{"formula": "indium phosphide (InP)", "sg": "F-43m", "case": "relaxed (111)[11-2] shear, constant hydrostatic P = 8 GPa, stress and strain measured from the pressurized state", "xc": "DFT-r2SCAN", "remark": "on a k-mesh that may miss the band edges", "calculated Eg at 17.5% strain in shear [eV]": 0.67, "calculated Eg at 21% strain in shear [eV]": 0.43, "calculated Eg at 24.5% strain in shear [eV]": 0.19, "calculated Eg at 28% strain in shear [eV]": 0.00, "calculated Eg at 31.5% strain in shear [eV]": 0.00, "calculated Eg at 35% strain in shear [eV]": 0.00}
{"formula": "silica (SiO₂)", "sg": "P3₁21", "case": "α-quartz structure, uniaxial strain perpendicular to the (11-20) plane, in-plane lattice parameters fixed", "xc": "DFT-r2SCAN", "remark": "on a k-mesh that may miss the band edges", "calculated Eg at 33.8% strain in tension [eV]": 3.16, "calculated Eg at 34.5% strain in tension [eV]": 3.21, "calculated Eg at 36% strain in tension [eV]": 3.31}
{"formula": "aluminum nitride (AlN)", "sg": "P6₃mc", "case": "periodically ordered alloy containing 1 Ga_Al per 6 Al lattice sites, wurtzite, charge-neutral Al₅GaN₆ supercell, space group P31m, uniaxial tension along [0001], other stress components relaxed", "xc": "HSE06 on r2SCAN geometries", "remark": "on a coarse k-mesh that may miss the band edges", "HOMO–LUMO gap at the maximum r2SCAN stress (zero if the dopant introduces carriers) [eV]": 3.35}
{"formula": "GaN", "sg": "P63mc", "case": "wurtzite structure, under a constant hydrostatic pressure of 4 GPa, in shear on (0001) along [1-100], other stresses relaxed, stress and strain counted from the hydrostatic state", "xc": "DFT-r2SCAN", "remark": "on a k-mesh that may miss the band edges", "calculated Eg at 35% strain in shear [eV]": 1.27}
{"formula": "La2O3", "sg": "P-3m1", "case": "A-type structure, in shear on (10-11) along [-12-10], other stresses relaxed", "xc": "DFT-r2SCAN", "remark": "the indices depend on the axes' setting, which may be turned 180° about c from the usual one; on a coarse k-mesh that may miss the band edges", "band-gap energy at the highest point of the r2SCAN stress–strain curve [eV]": 3.94}
{"formula": "SiC", "sg": "P63mc", "case": "4H polytype, in shear on (11-22) along [-1-123], other stresses relaxed", "xc": "DFT-r2SCAN", "remark": "on a k-mesh that may miss the band edges", "calculated Eg at 34.1% strain in shear [eV]": 0.00}
{"formula": "HfO2", "sg": "P21/c", "case": "baddeleyite structure, axes a < b < c, β = 100°, in compression along [010], other stresses relaxed", "xc": "HSE06 on r2SCAN geometries", "remark": "past the first instability in r2SCAN; on a coarse k-mesh that may miss the band edges", "band-gap energy at the highest point of the r2SCAN stress–strain curve [eV]": 5.89}
{"formula": "Σ21 (541)[-111] symmetric tilt grain boundary in diamond-cubic Si", "xc": "DFT-HSE06", "remark": "from thin grains and few k-points, so it can be tenths of an eV off; the cell has a built-in field; may depend on the cell's size", "calculated forbidden gap [eV]": 1.41, "topmost occupied level with respect to the bulk VBM [eV]": -0.05, "E_LUL − E_CBM,bulk [eV]": 0.22}
{"formula": "CdTe", "sg": "F-43m", "case": "in shear on (111) along [1-10], other stresses relaxed", "xc": "DFT-r2SCAN", "remark": "on a k-mesh that may miss the band edges", "calculated Eg at 0% strain in shear [eV]": 1.16, "calculated Eg at 1.4% strain in shear [eV]": 1.13, "calculated Eg at 3.5% strain in shear [eV]": 1.09, "calculated Eg at 7% strain in shear [eV]": 1.03, "calculated Eg at 10.5% strain in shear [eV]": 0.96, "calculated Eg at 14% strain in shear [eV]": 0.90}
{"formula": "[010](201) symmetrical tilt boundary in rutile-type TiO₂", "xc": "DFT-HSE06", "remark": "from thin grains and few k-points, so it can be tenths of an eV off; the two grains' band edges are offset, which narrows the gap; may depend on the cell's size", "calculated forbidden gap [eV]": 2.86, "topmost occupied level with respect to the bulk VBM [eV]": -0.10, "E_LUL − E_CBM,bulk [eV]": 0.11}
{"formula": "lithium niobate (LiNbO₃)", "sg": "R3c", "case": "LiNbO₃-type phase, uniaxially strained normal to (10-10), no Poisson relaxation", "xc": "DFT-r2SCAN", "remark": "on a k-mesh that may miss the band edges", "calculated Eg at 0% strain in tension [eV]": 4.00, "calculated Eg at 1.2% strain in tension [eV]": 3.98, "calculated Eg at 3% strain in tension [eV]": 3.87, "calculated Eg at 6% strain in tension [eV]": 3.69, "calculated Eg at 7.5% strain in tension [eV]": 3.55, "calculated Eg at 8.2% strain in tension [eV]": 3.46}
{"formula": "the Σ59 (553)[1-10] symmetric tilt grain boundary in rock-salt MgO", "xc": "DFT-r2SCAN", "remark": "from thin grains and few k-points, so it can be tenths of an eV off; the two grains' band edges are offset, which narrows the gap", "calculated forbidden gap [eV]": 3.20}
{"formula": "gallium arsenide (GaAs)", "sg": "F-43m", "case": "tensile loading in the [111] direction, uniaxial stress state", "xc": "DFT-r2SCAN", "remark": "on a k-mesh that may miss the band edges", "calculated Eg at 0% strain in tension [eV]": 0.91, "calculated Eg at 1% strain in tension [eV]": 0.82, "calculated Eg at 2.5% strain in tension [eV]": 0.68, "calculated Eg at 5% strain in tension [eV]": 0.42, "calculated Eg at 7.5% strain in tension [eV]": 0.17, "calculated Eg at 10% strain in tension [eV]": 0.00}
{"formula": "germanium (Ge)", "sg": "Fd-3m", "case": "periodically ordered alloy containing 1 B_Ge per 16 Ge lattice sites, charge-neutral Ge₁₅B cell with F-43m symmetry, under [111] uniaxial tensile stress, remaining stresses zero", "xc": "HSE06 on r2SCAN geometries", "remark": "on a coarse k-mesh that may miss the band edges", "HOMO–LUMO gap at the maximum r2SCAN stress (zero if the dopant introduces carriers) [eV]": 0.00}
{"formula": "Σ3 (0001) twin boundary in corundum Al2O3", "xc": "DFT-r2SCAN", "remark": "from thin grains and few k-points, so it can be tenths of an eV off", "calculated forbidden gap [eV]": 6.92}
{"formula": "zirconia (ZrO₂)", "sg": "P4₂/nmc", "case": "tetragonal structure, in shear on (010) along [100], other stresses relaxed", "xc": "DFT-r2SCAN", "remark": "past the first instability in r2SCAN; on a coarse k-mesh that may miss the band edges", "band-gap energy at the highest point of the r2SCAN stress–strain curve [eV]": 3.52}